Simulation summary

compound & system & method & remark & result \\
\hline
the aqueous cleavage of the Si-F bond of Si(OH)2F-F by water (helped by HF) & 3 further explicit waters, etchant at 1 mol/L, associative path & PBE0-D3(BJ)/SMD//B3LYP-D4 & this method missed its lab check & Gibbs free energy of activation ΔG‡ at 25 °C for the greatest climb from the reactants or any previously reached minimum 57.2 kJ/mol; per-bond log10 TST rate (rate in s⁻¹) for 1 M etchant at T = 25 °C 2.8 \\
oxidation of the Ge–Si bond in Ge(SiH3)(OH)2-SiH3 (a cluster model of SiGe) by aqueous H2O2 in the presence of H3O⁺ & 3 more explicit waters, c(etchant) = 1 mol/L, etchant preassembled, oxidation in multiple steps & r2SCAN-D4/SMD//B3LYP-D4 & this method missed its lab check; ωB97M-V's barriers for Ge and SiGe are far above those from measured etch rates & Gibbs free energy of activation ΔG‡ at 25 °C for the greatest climb from the reactants or any previously reached minimum 82.5 kJ/mol; log10(k_Eyring/s⁻¹) per bond at 25 °C with 1 mol/L pre-associated etchant -1.7 \\
aqueous cleavage of the Si-Si bond of SiH2(OH)-SiH2CH3 (a cluster model of carbon-doped silicon) by F⁻ & 3 extra explicit H2O, [etchant] = 1 M, associative alternative to the lowest pathway found & ωB97M-V/SMD//B3LYP-D4 & this method missed its lab check; rough, as a constrained structure stands in for a saddle & Gibbs free energy of activation ΔG‡ at 25 °C for the greatest climb from the reactants or any previously reached minimum 88.8 kJ/mol \\
the aqueous oxidation of the Si-Sn bond of SiH2(OH)-SnH3 (a cluster model of SiGeSn) by peracetic acid & 3 further explicit waters, etchant at 1 mol/L, an alternative to the lowest path found, multistep oxidation & LC-ωPBE-D3(BJ)/SMD//B3LYP-D4 & this method missed its lab check; the vibrations don't confirm a saddle & Gibbs free energy of activation ΔG‡ at 25 °C for the greatest climb from the reactants or any previously reached minimum 106.1 kJ/mol \\
aqueous cleavage of the Si-O bond of SiF2-O in the ring SiF2O(SiH2O)4 (a cluster model of SiO2) by HF2⁻ & plus 3 explicit H2O, etchant conc. 1 M, proceeding associatively & r2SCAN-D4/SMD//B3LYP-D4 & this method missed its lab check & Gibbs free energy of activation ΔG‡ at 25 °C for the greatest climb from the reactants or any previously reached minimum 23.3 kJ/mol; per-bond log10 TST rate (rate in s⁻¹) for 1 M etchant at T = 25 °C 8.7 \\
HF attack on a Si(OSiH3)2F-OSiH3 cluster representing SiO2 with Si–O bond rupture in aqueous medium & plus 3 explicit H2O, etchant conc. 1 M, proceeding associatively & ωB97M-V/C-PCM//B3LYP-D4 & this method missed its lab check & Gibbs free energy of activation ΔG‡ at 25 °C for the greatest climb from the reactants or any previously reached minimum 52.9 kJ/mol; per-bond log10 TST rate (rate in s⁻¹) for 1 M etchant at T = 25 °C 3.5 \\
H2F3⁻ attack on a Si(OH)3-OSi(OH)3 cluster representing SiO2 with Si–O bond rupture in aqueous medium & plus 3 explicit H2O, etchant conc. 1 M, proceeding associatively & ωB97M-V/SMD//B3LYP-D4 & this method missed its lab check & Gibbs free energy of activation ΔG‡ at 25 °C for the greatest climb from the reactants or any previously reached minimum 35.8 kJ/mol; per-bond log10 TST rate (rate in s⁻¹) for 1 M etchant at T = 25 °C 6.5; log k_2 (Eyring, per bond, k_2 in M⁻¹ s⁻¹, 25 °C, infinite dilution) 7.2 \\
aqueous Si–N bond cleavage in Si(NH2)2(OH)-NHSiH3 (Si3N4 cluster model) by H2O with the assistance of H2SO4 & explicit solvation by 3 extra waters, 1 molar etchant in preassociated form, associative channel & PBE0-D3(BJ)/SMD//B3LYP-D4 & this method missed its lab check; probably overstates the barrier, as another protonated group would leave first; ωB97M-V's Si-N barriers are far below those from measured etch rates & Gibbs free energy of activation ΔG‡ at 25 °C for the greatest climb from the reactants or any previously reached minimum 42.3 kJ/mol; log10(k_Eyring/s⁻¹) per bond at 25 °C with 1 mol/L pre-associated etchant 5.4 \\
water attack on cluster-modeled SiGe (GeF3-SiH3) with Ge-Si bond rupture in aqueous solution & pure water, 3 explicit water molecules added, associative alternative to the lowest pathway identified & PBE0-D3(BJ)/SMD//B3LYP-D4 & this method missed its lab check; ωB97M-V's barriers for Ge and SiGe are far above those from measured etch rates & Gibbs free energy of activation ΔG‡ at 25 °C for the greatest climb from the reactants or any previously reached minimum 184.0 kJ/mol \\
F⁻-induced B–N bond scission in the SiBN model cluster B(OH)2-NHSiH3 in water & plus 3 explicit H2O, etchant conc. 1 M, proceeding associatively & LC-ωPBE-D3(BJ)/SMD//B3LYP-D4 & this method missed its lab check & Gibbs free energy of activation ΔG‡ at 25 °C for the greatest climb from the reactants or any previously reached minimum 73.8 kJ/mol; per-bond log10 TST rate (rate in s⁻¹) for 1 M etchant at T = 25 °C -0.1 \\
aqueous cleavage of the B-O bond of B(OH)2-OPO(OH)2 (a cluster model of borophosphosilicate glass) by acid hydrolysis with H3O⁺ & plus 3 explicit H2O, etchant conc. 1 M, proceeding associatively & ωB97M-V/C-PCM//B3LYP-D4 & this method missed its lab check; probably too high, as the hydronium must stay beside the bond & Gibbs free energy of activation ΔG‡ at 25 °C for the greatest climb from the reactants or any previously reached minimum 53.9 kJ/mol; per-bond log10 TST rate (rate in s⁻¹) for 1 M etchant at T = 25 °C 3.4 \\
the aqueous cleavage of the Sn-O bond of Sn(OH)3-OSn(OH)3 (a cluster model of SnO2) by HF2⁻ & no further explicit waters, etchant at 1 mol/L, a path on which the metal first binds the new group & PBE0-D3(BJ)/SMD//B3LYP-D4 & this method missed its lab check; the metal has fewer neighbors than in many solids, so may react far more easily than its film; the metal may hold too few waters; with so few waters the separated reactants lie too high, so the etchant seems too reactive; ωB97M-V's barriers on metals are below measured ones; forms with a further bridge, which can be much lower, were left out & effective activation Gibbs energy at 25 °C (maximum rise above the lowest preceding minimum, reactants and off-path minima included) 93.0 kJ/mol; per-bond log10 TST rate (rate in s⁻¹) for 1 M etchant at T = 25 °C -3.5 \\
rupture of the Si–F bond in Si(OH)3-F by hydrolysis in aqueous medium with HF as promoter & 3 extra explicit H2O, [etchant] = 1 M, associative alternative to the lowest pathway found & ωB97M-V/SMD//B3LYP-D4 & this method missed its lab check & Gibbs free energy of activation ΔG‡ at 25 °C for the greatest climb from the reactants or any previously reached minimum 81.6 kJ/mol \\
breaking of the silicon–germanium bond of Si(OSiH3)(GeH3)2-GeH3, a cluster mimicking SiGe covered by its native oxide, by the HF2⁻ ion in water & plus 3 explicit H2O, etchant conc. 1 M, proceeding associatively & LC-ωPBE-D3(BJ)/SMD//B3LYP-D4 & this method missed its lab check; rough, as its top isn't a saddle; ωB97M-V's barriers for Ge and SiGe are far above those from measured etch rates & Gibbs free energy of activation ΔG‡ at 25 °C for the greatest climb from the reactants or any previously reached minimum 85.6 kJ/mol; per-bond log10 TST rate (rate in s⁻¹) for 1 M etchant at T = 25 °C -2.2 \\
Si-N hydrolysis in SiF3-N(SiH3)2 (SiN cluster model, aqueous, ethylenediamine-assisted) & 3 extra explicit H2O, [etchant] = 1 M, associative alternative to the lowest pathway found & PBE0-D3(BJ)/SMD//B3LYP-D4 & this method missed its lab check; ωB97M-V's Si-N barriers are far below those from measured etch rates & Gibbs free energy of activation ΔG‡ at 25 °C for the greatest climb from the reactants or any previously reached minimum 43.7 kJ/mol \\
Si-H cleavage reaction between the F⁻ anion and silicon in aqueous media (cluster model: SiH2(SiH3)-H) & plus 3 explicit H2O, etchant conc. 1 M, proceeding associatively & PBE0-D3(BJ)/SMD//B3LYP-D4 & this method missed its lab check & Gibbs free energy of activation ΔG‡ at 25 °C for the greatest climb from the reactants or any previously reached minimum 106.6 kJ/mol; per-bond log10 TST rate (rate in s⁻¹) for 1 M etchant at T = 25 °C -5.9 \\